β-silicon carbide, silicon-site cobalt / DD-RSH-CAM (remark: a charge may not be stable; this method missed its lab check on levels) / emission width at 300 K (electron capture at charge +1) 0.38 eV
Al7BN8 (No. 8), oxygen interstitial, chemically ordered alloy / HSE06 (remark: a lower state may be missing; the guest may have taken a host atom's site; this method missed its lab check on levels) / emission width at 300 K (electron capture at charge +1) 0.84 eV
tetragonal BTO, barium-site tantalum / DD-RSH-CAM (remark: the perfect host is probably unstable at 0 K) / emission width at 300 K (hole capture at charge +2) 0.79 eV
2H-tungsten disulfide, sulfur-site tin / HSE06 / emission width at 300 K (electron capture at charge 0) 0.21 eV
bixbyite In2O3 (Ia-3), Rh on In's site, on the 8a site with 6 O neighbours at a mean 2.18 Å / DD-RSH-CAM / emission width at 300 K (hole capture at charge 0) 0.56 eV
magnesium aluminate spinel (No. 227), magnesium-site cobalt / DD-RSH-CAM (remark: this method missed its lab check on levels) / emission width at 300 K (electron capture at charge +1) 0.87 eV
B-niobium(V) oxide, oxygen-site fluorine, 8f Wyckoff site, 2 Nb neighbours, mean distance 1.94 Å / HSE06 (remark: this method missed its lab check on levels) / emission width at 300 K (hole capture at charge 0) 0.67 eV
aluminum nitride (AlN), aluminum-site gadolinium / HSE06 / emission width at 300 K (electron capture at charge +1) 0.59 eV
C (Fd-3m), interstitial Al / DD-RSH-CAM (remark: a lower state may be missing; not converged with the cell's size; this method missed its lab check on levels) / emission width at 300 K (electron capture at charge 0) 0.44 eV
gallium nitride (GaN), gallium-site lanthanum / DD-RSH-CAM / emission width at 300 K (electron capture at charge +1) 0.52 eV
aluminum arsenide (AlAs), aluminum-site copper / HSE06 (remark: this method missed its lab check on levels) / emission width at 300 K (electron capture at charge -1) 0.23 eV
ceria (cerium dioxide), oxygen-site fluorine / DD-RSH-CAM (remark: this method missed its lab check on levels) / emission width at 300 K (hole capture at charge 0) 0.66 eV